## pair of neutral Li and Nb atoms in vacuum, ΔE = E_pair − ΣE_atom, lowest electronic state identified
scalar-relativistic r2SCAN results
remark: not checked against measurements
interaction energy (0.8 Å apart): 68.05 eV
interaction energy (0.9 Å apart): 43.92 eV
interaction energy (1 Å apart): 28.45 eV
interaction energy (1.1 Å apart): 18.56 eV
interaction energy (1.2 Å apart): 12.33 eV
interaction energy (1.3 Å apart): 8.422 eV

## pair of neutral H and Na atoms in vacuum, ΔE = E_pair − ΣE_atom, lowest electronic state identified
scalar-relativistic CCSD(T) results
remark: not checked against measurements
interaction energy (0.25 Å apart): 181.8 eV
interaction energy (0.3 Å apart): 119.9 eV
interaction energy (0.35 Å apart): 82.29 eV
interaction energy (0.4 Å apart): 58.60 eV
interaction energy (0.45 Å apart): 43.22 eV
interaction energy (0.5 Å apart): 32.96 eV

## pair of neutral B and Ti atoms in vacuum, ΔE = E_pair − ΣE_atom, lowest electronic state identified
scalar-relativistic MP2 results
remark: not checked against measurements; less sure, as one determinant describes the pair poorly
interaction energy (1 Å apart): 18.76 eV
interaction energy (1.6 Å apart): -1.718 eV

## an isolated pair of neutral Na and Fe atoms, lowest electronic state found, relative to the separate atoms
scalar-relativistic PBE0 results
remark: not checked against measurements
interaction energy (0.15 Å apart): 9825.3 eV
interaction energy (0.2 Å apart): 5587.0 eV
interaction energy (0.25 Å apart): 3510.2 eV
interaction energy (0.3 Å apart): 2378.2 eV
interaction energy (0.35 Å apart): 1620.6 eV
interaction energy (0.4 Å apart): 1114.1 eV

## an isolated pair of neutral K and Y atoms, lowest electronic state found, relative to the separate atoms
scalar-relativistic CCSD(T) results
remark: not checked against measurements
interaction energy (0.9 Å apart): 211.6 eV
interaction energy (1 Å apart): 140.8 eV
interaction energy (1.1 Å apart): 96.83 eV
interaction energy (1.2 Å apart): 67.41 eV
interaction energy (1.3 Å apart): 47.61 eV
interaction energy (1.4 Å apart): 34.05 eV

## an isolated pair of neutral P and Sn atoms, lowest electronic state found, relative to the separate atoms
scalar-relativistic ωB97M-V results
remark: not checked against measurements
interaction energy (2 Å apart): -1.800 eV
interaction energy (2.2 Å apart): -2.693 eV

## pair of neutral Li and K atoms in vacuum, ΔE = E_pair − ΣE_atom, lowest electronic state identified
scalar-relativistic LDA results
remark: not checked against measurements
interaction energy (0.25 Å apart): 948.6 eV
interaction energy (0.3 Å apart): 653.2 eV
interaction energy (0.35 Å apart): 460.6 eV
interaction energy (0.4 Å apart): 332.1 eV
interaction energy (0.45 Å apart): 245.4 eV
interaction energy (0.5 Å apart): 186.0 eV

## pair of neutral In and Bi atoms in vacuum, ΔE = E_pair − ΣE_atom, lowest electronic state identified
scalar-relativistic MP2 results
remark: not checked against measurements; lacks spin-orbit coupling, which matters here
interaction energy (2 Å apart): 3.368 eV
interaction energy (2.2 Å apart): 0.540 eV
interaction energy (2.4 Å apart): -0.561 eV
interaction energy (2.6 Å apart): -1.083 eV

## pair of neutral K and I atoms in vacuum, ΔE = E_pair − ΣE_atom, lowest electronic state identified
scalar-relativistic LDA results
remark: not checked against measurements
interaction energy (0.6 Å apart): 1015.6 eV
interaction energy (0.7 Å apart): 609.2 eV
interaction energy (0.8 Å apart): 391.2 eV
interaction energy (0.9 Å apart): 262.0 eV
interaction energy (1 Å apart): 180.4 eV
interaction energy (1.1 Å apart): 125.3 eV

## an isolated pair of neutral Cu and La atoms, lowest electronic state found, relative to the separate atoms
scalar-relativistic ωB97M-V results
remark: not checked against measurements
interaction energy (2.2 Å apart): -0.842 eV

## pair of neutral Te and Ba atoms in vacuum, ΔE = E_pair − ΣE_atom, lowest electronic state identified
scalar-relativistic r2SCAN results
remark: not checked against measurements
interaction energy (2.4 Å apart): -1.840 eV
interaction energy (2.6 Å apart): -3.339 eV

## an isolated pair of neutral He and Ne atoms, lowest electronic state found, relative to the separate atoms
scalar-relativistic CCSD(T) results
remark: the same calculation in r2SCAN missed its lab check on noble gases' repulsion below 80 eV
interaction energy (2 Å apart): 0.123 eV
interaction energy (2.2 Å apart): 0.045 eV
interaction energy (2.4 Å apart): 0.015 eV

## pair of neutral Li and Xe atoms in vacuum, ΔE = E_pair − ΣE_atom, lowest electronic state identified
scalar-relativistic Hartree-Fock results
remark: not checked against measurements
interaction energy (0.1 Å apart): 10761.2 eV
interaction energy (0.125 Å apart): 7451.3 eV
interaction energy (0.15 Å apart): 5455.8 eV
interaction energy (0.2 Å apart): 3241.5 eV
interaction energy (0.25 Å apart): 2060.2 eV
interaction energy (0.3 Å apart): 1370.5 eV

## pair of neutral H and In atoms in vacuum, ΔE = E_pair − ΣE_atom, lowest electronic state identified
scalar-relativistic CCSD(T) results
remark: not checked against measurements
interaction energy (0.6 Å apart): 64.41 eV
interaction energy (0.7 Å apart): 38.69 eV
interaction energy (0.8 Å apart): 23.76 eV
interaction energy (0.9 Å apart): 14.42 eV
interaction energy (1 Å apart): 8.329 eV
interaction energy (1.1 Å apart): 4.283 eV

## an isolated pair of neutral Cr and Os atoms, lowest electronic state found, relative to the separate atoms
scalar-relativistic CCSD(T) results
remark: not checked against measurements
interaction energy (0.9 Å apart): 219.7 eV

## pair of neutral Be and Lu atoms in vacuum, ΔE = E_pair − ΣE_atom, lowest electronic state identified
scalar-relativistic r2SCAN results
remark: not checked against measurements
interaction energy (0.45 Å apart): 625.8 eV
interaction energy (0.5 Å apart): 455.7 eV
interaction energy (0.6 Å apart): 257.2 eV
interaction energy (0.7 Å apart): 154.9 eV
interaction energy (0.8 Å apart): 96.26 eV
interaction energy (0.9 Å apart): 60.51 eV